## Ni2PdFe6Mn3 (space group No. 99), germanium substituting for nickel (next to 8 Fe and 4 Mn), 1 out of 8
DFT-r2SCAN results
substitution energy E_sub: -0.53 eV

## MnP-type molybdenum monoarsenide
optPBE-vdW results
ΔE_f: -0.18 eV/atom

## TaRhCoZn (space group F-43m), (110) surface, 4.2 Å film
DFT-HSE06 results
remark: doubtful: it includes the strain energy of another functional's geometry
γ_surf: 2.31 J/m2

## TiRhCu2 (space group I4/mmm), (100) surface, 7.1 Å film
rMS-RPBEl results
mean density of states in a window of roughly ±0.2 eV centred on E_F: 0.628 states/eV per atom

## (010) In3Mg2Ca3 surface (space group No. 71), 7.4 Å thick film
DFT-HSE06 results
theoretical band gap E_g: 0.00 eV

## Zn3Se2Te (space group No. 21), iron substituting for zinc (next to 3 Se and 1 Te), 1 out of 12
DFT-PBEsol results
substitution energy E_sub: 1.69 eV

## Ga2SSe2 (space group No. 9), neutral selenium vacancy (site 1 of 2), calculated in a cell of 30 atoms
DFT-HSE06 results
mean outward NN displacement Δr around the defect: -0.042 Å
displacement d_max of the most displaced host atom: 0.700 Å

## melilite-type ZnCa2Si2O7, bismuth substituting for zinc, 1 out of 4
DFT-PBEsol results
remark: doubtful: two programs disagree under PBEsol
maximum local spin moment: 0.327 μB